Calculated properties

When a (010)-oriented surface of W-Mo compound WMo2 (space group #69) (4.4 Å film) is calculated with DFT-PBE, the DOS near EF (about ±0.2 eV) is 1.030 states/eV per atom.
We ran PW91 on the (110) ThSi2-type BaGe2 surface (space group #141) (10.0 Å film) and found that its DOS near EF (about ±0.2 eV) is 0.408 states/eV per atom.
When the (100) Hf6CN5 surface (space group #12) (13.5 Å film) is calculated with DFT-PBEsol, the DOS near EF (about ±0.2 eV) is 0.253 states/eV per atom.
When a (11-20)-oriented surface of Co2NiSi6 (cobalt nickel silicide) (space group #164) (7.5 Å film) is calculated with DFT-PBEsol, the DOS near EF (about ±0.2 eV) is 0.527 states/eV per atom.
When a (10-10) slab of Au-Cu-Sn compound AuCuSn2 (about 7 Å thick, with Ge for the outermost Sn) is calculated with DFT-PBEsol, the DOS near EF (about ±0.2 eV) is 0.419 states/eV per atom.
When a (11-20) slab of Co-Ag compound CoAg (about 8 Å thick ({110} on the underlying cubic axes)) is calculated with DFT-PBE, the DOS near EF (about ±0.2 eV) is 1.114 states/eV per atom, the near-EF spin polarization is -66.46 % and the largest atomic spin magnetic moment is 1.869 μ_B.
When Mn (space group #225) is calculated with DFT (LDA), the DOS near EF (about ±0.2 eV) is 1.468 states/eV per atom and the mean Fermi velocity ⟨vF⟩ is 4.145 10⁵ m/s.
When a (001)-oriented surface of HfZr2N3 (hafnium zirconium nitride) (space group #139) (13.6 Å film) is calculated with DFT-PBE, the DOS near EF (about ±0.2 eV) is 0.322 states/eV per atom.
We ran DFT-PBEsol on a (11-20)-oriented surface of Co-Al compound CoAl2 (space group #164) (6.9 Å film) and found that its DOS near EF (about ±0.2 eV) is 0.804 states/eV per atom, its near-EF spin polarization is -37.01 % and its largest atomic spin magnetic moment is 1.181 μ_B.
When a (010)-oriented surface of PdNiGe2 (palladium nickel germanide) (space group #31) (11.2 Å film) is calculated with DFT-PBE, the DOS near EF (about ±0.2 eV) is 0.457 states/eV per atom.
We ran DFT (r2SCAN) on Nb5Te4 (niobium telluride) (space group #87) and found that its DOS near EF (about ±0.2 eV) is 0.539 states/eV per atom.
We ran DFT-PBEsol on a (010)-oriented surface of InSb (indium antimonide) (space group #59) (14.6 Å film) and found that its DOS near EF (about ±0.2 eV) is 0.459 states/eV per atom.